Computed values

[r2SCAN+rVV10] Hg3Bi4Sb2 (P-1): mean atomic volume = 30.7 Å³ per atom
[r²SCAN] Na₂AgF₄ (100) (P2₁/c): γ_surf = 0.43 J/m^2
[r²SCAN] L10 NiPt (P4/mmm), (100) surface: γ_surf = 2.26 J/m^2
[r2SCAN+rVV10] CdIn₂GeN₄ (001) (I4̄2m) (remark: may be polar): γ_surf = 1.68 J/m^2